Calculated properties

ordered TiSn0.5Ge0.5O4 (Cmmm) was studied in r2SCAN meta-GGA, where its ΔH_f equals -2.60 eV/atom.
KSePS (Cc) was studied in DFT (PBEsol), where its ΔH_f equals -0.62 eV/atom.